Ru(0001)-(2×2) with 0.25 ML of O in hcp sites, surface Ru atom (bonded to H, O and 9 Ru; 1.1 Å below the adsorbate-free surface's top heavy atom; one of 2 alike) beside reacted HBr (split into Br (on Ru) and H (on Ru)), adsorbed at a surface density of 0.99 × 10¹⁴ per cm² | r²SCAN on r²SCAN+rVV10 geometries (remark: other products may be lower) | initial-state Bader charge of Ru (no core hole) 0.28 e | final-state Bader charge of Ru, including the core-hole charge -0.05 e